Simulation summary

When CuLi3S6Zr2 [C2/m, No. 12] is calculated with HSE06, the computed min. direct gap is 1.39 eV and the bandgap calculated with spin–orbit coupling (SOC) is 1.39 eV.